[r2SCAN, with a whole hole] Sc2Mo3Mn4Al3C6 (space group P-62m), element: C, hole: whole: C K-edge XANES first-peak cross section (full core hole) = 2.880 Mb